Calculated properties

When a (10$\bar{1}$0)-oriented surface of Mg3 O11 Ta6 [#164] (terminated by a half layer of O, with MgO beneath) is calculated with r2SCAN meta-GGA, the E$_{surf}$ is 1.77 J/m².

We ran HSE06 hybrid DFT on a random alloy of Be0.967V0.033Te [F-43m] and found that its calculated band gap is 1.93 eV.

When a (001)-oriented surface of Cd1 P1 Sb1 Sn1 [#9] (terminated by a half layer of SbP, with CdSn beneath, from the bulk band edges) is calculated with r2SCAN+rVV10, the IP is 4.89 eV.

When AuSO4 [P-1] is calculated with r2SCAN+rVV10, the centre-to-centre layer separation in the crystal is 4.31 Å and the shortest distance between atoms in adjacent layers is 2.89 Å.